Simulation summary

Formula; Space group; Case; Functional; Computed band gap [eV]
Zn₂AlNS₂; Cmc2₁; -; evGW0@PBEsol; 3.81
Na₂YAsO₄; P2/m; -; LAK; 1.77
NiMn₂NbO₆; P1; -; HSE06 hybrid DFT; 2.74
Hf₂ZrO; Cc; under biaxial strain of +0.5% in the (001) plane; HSE06 hybrid DFT; 0.00
C₄H₅NO₄S; P1̄; under biaxial strain of +1.5% in the (001) plane; r2SCAN+rVV10; 3.90
Ag₂HgSiSe₃Te; Cm; under biaxial strain of -0.75% in the (010) plane; HSE06 hybrid DFT; 0.83
Fe₂Ga₂O₅; P3̄m1; ferromagnetic; rVV10; 0.00
Ba₂AuS₂Br; R3̄m; -; HSE06 hybrid DFT; 3.45
Mg₄Zn₃CdSe₈; C2; -; r2SCAN-L; 2.18
Sr₃Ru₂Se₇; I4/mmm; -; HSE06 hybrid DFT; 0.00
In₂Sb₂S₃Te₃; P2/m; [100], [010] shear strain component = +3.6%; HSE06+D3(BJ); 0.00
MgCdZn4Te6; P3m1; -; HSE06 hybrid DFT; 1.86